alpha-lead monoxide [P4/nmm, tetragonal] was studied in r2SCAN+rVV10, where its crystallographic density Dx equals 9.325 g/cm3, its average distance from each atom to its closest neighbor equals 2.322 Å, its cell parameter a equals 3.991 Å, its lattice constant c equals 4.990 Å and its ⟨d⟩ from the Pb site to its 4 NNs equals 2.322 Å. Experimentally, it has a density of 9.3 g/cm³ (litharge (tetragonal)) and a = 3.97 Å (tP4).
Within PBEsol, Ga4SbN3 [P-43m, cubic] is found to have a cell volume per atom of 15.0 A^3/atom.